1. cubic dysprosium oxide, Co interstitial defect: r²SCAN with HSE06 band edges (remark: 4f levels left out) transition level (4+/3+) above Ev 0.13 eV, transition level (4+/3+) below Ec 5.35 eV, triple donor level (3+/2+) above Ev 1.22 eV, triple donor level (3+/2+) below Ec 4.26 eV, double donor level (2+/1+) above Ev 2.79 eV, double donor level (2+/1+) below Ec 2.70 eV
2. (010)-oriented La6SiP4 surface (Cmcm), 2 La termination above La: r²SCAN+rVV10 tensile surface stress τ averaged over in-plane directions -0.6 N/m
3. Na4PbO4 (P-1): r2SCAN E above hull 22 meV per atom, E_coh 3.49 eV per atom, volumetric mass density 4.34 g/cm^3, formation enthalpy with spin-orbit coupling -1.412 eV per atom
4. Ag3(NO3)2(N3) (Cmc21), (100) surface, O termination above NO, from the bulk band edges: HSE06 electron affinity (EA) 4.5 eV
5. RbSmMo2O8 (Pbcn), Ba on Rb's site: r²SCAN with HSE06 band edges (remark: further charges may be stable) no-phonon line energy for hole trapping by the defect in charge state 0 3.94 eV, relaxation energy E_rel (hole capture, initial charge 0) 1.27 eV, average phonon energy ⟨ħω⟩ for hole trapping at a defect of charge 0 69 meV, classical barrier ΔEb for non-radiative hole capture in the 0 charge state 1.40 eV, PL band maximum ħω_max for radiative capture of a VBM hole in charge state 0 2.67 eV, emission FWHM at 300 K for hole capture in charge state 0 0.75 eV
6. ZrSiO4 (I41/amd), N on O's site next to Y on Zr's site: HSE06 (remark: shallow levels aren't counted) lowest stable net charge -2 e
7. MgZnTeSe (R3m), Li substitutional on Zn, defect formation energy minimized over growth conditions: r²SCAN+rVV10 with HSE06 band edges formation energy ΔEf with the Fermi level at the center of the bandgap 0.01 eV
8. cesium cadmium bromide (P63/mmc), Br vacancy: r²SCAN+rVV10 with HSE06 band edges (remark: further charges may be stable) transition level (1+/1−) above Ev 2.92 eV, transition level (1+/1−) below Ec 1.20 eV